Simulation summary

## Sr4Bi2O in I4mm, La on Sr's site
a hydrogen-like model (on r2SCAN+rVV10's band mass) results
remark: a hydrogen-like estimate
donor level below the CBM: 0.01 eV
depth ΔE of the deepest defect level from the closer of E_c and E_v: 0.01 eV

## AcPtI in P-3m1
r2SCAN results
heat of formation: -1.49 eV per atom

## Y6O in Pnma
r2SCAN results
theoretical band gap: 0.00 eV

## Pb₂TeCl₂ in #164
HSE06 results
theoretical band gap: 1.99 eV